Computed values

* chalcopyrite CuBSe2 in I-42d: hybrid DFT (HSE06) theoretical energy gap 2.41 eV
* CrSbF6 in R-3, +3% shear, axes [1-100] and [0001]: hybrid DFT (HSE06) magnetic moment per atom 0.38 μ_B/atom
* Ba2HfS2Te2 in I4/mmm: SevenNet-l3i5 (machine-learned potential) elastic tensor component C44 9.79 GPa, ν_VRH 0.311, polycrystalline P-wave velocity 3.337 km s⁻¹, S-wave velocity of the polycrystalline material 1.749 km s⁻¹, θ_D^el 184.5 K
* Fe in Fm-3m: GW (G0W0 from PBEsol) (remark: doubtful) D(E) averaged from about 0.4 eV below to about 0.4 eV above E_F 1.739 states/eV per atom
* Cr3N in P6_322: HSEsol lowest zone-center optical phonon frequency (negative if imaginary) -25.74 cm⁻¹
* ε-In2S3, +4.5% shear, axes [0001] and [1-100]: DFT (LDA) energy relative to the unstrained structure 2.840 meV per atom, τ 0.932 GPa
* Au2SrBaP2 in P-3m1: DFT (r2SCAN) lowest zone-center optical phonon frequency (negative if imaginary) 55.43 cm⁻¹
* ZrIrSb in F-43m, -3.6% biaxial strain in the (001) plane: PET-OMat-S+D3(BJ) (machine-learned potential) atomic volume 20.0 Å^3/atom
* CaNiZn4 in P-6m2, on the lattice of CaNiCu4: DFT (PBEsol) ρ(300 K) 12.5 μΩ·cm
* ZrTi3C4 in I4/mmm: DFT (PBEsol) formation enthalpy -0.86 eV per atom
* Sc2Sr3O6 in I4/mmm, under biaxial strain of -1.2% in the (001) plane: DFT (r2SCAN) length of lattice vector a 4.008 Å, lattice constant c 20.24 Å, mass density 4.584 g/cc, average nearest-neighbor distance ⟨d_NN⟩ 2.134 Å, d_min(Sr–first shell) 2.420 Å, largest Sr–ligand distance in the first coordination shell 2.603 Å
* ordered SnS1.5Te0.5 in P-3m1, under biaxial strain of -0.5% in the (0001) plane: rVV10 theoretical direct gap E_g,dir 0.465 eV
* YNaSSe in R3m: LMBJ effective mass of electrons 0.65 mₑ
* SnGe6Pb in R3m: DFT (r2SCAN) atomic volume 26.5 Å^3/atom
* L12 SnPd3 in Pm-3m, under biaxial strain of +3.6% in the (001) plane: vdW-DF2 lowest zone-center optical phonon frequency (negative if imaginary) 50.44 cm⁻¹
* ZnPb4Se2Te3 in R3m: DFT (r2SCAN) atomic volume 31.4 Å^3/atom